First-principles data

Calculations on a complex of C at the O position and N at the O position in alpha-quartz SiO2 (P3221) (charge 0, C1 symmetry, local vibrational mode: the highest of 2, in a phonon gap) with PBEsol at r²SCAN's lattice (remark: its lab check passed, but had no case like this) yield a harmonic wavenumber of 950 cm-1. With r²SCAN+rVV10, we obtain for the band of the umbrella of SiH3 bonded to Si (one mode per cell) at the reacting site after the step SiH4(g) → SiH3* + H* (at the two atoms of one dimer (bare Si and bare Si)) on bare Si(001) slab with the (2×1) reconstruction (simulation cell of 2.4 nm²) (remark: the product may have lower forms) a harmonic wavenumber of 863 cm-1 and a harmonic wavenumber with D in place of H of 639 cm-1.